cubic RbPbI3 (space group Pm-3m, No. 221)
functional: GW (G₀W₀@PBE)
computed band gap: 1.93 eV

layered LiCoO2
functional: GW (G₀W₀@PBE)
computed band gap: 1.87 eV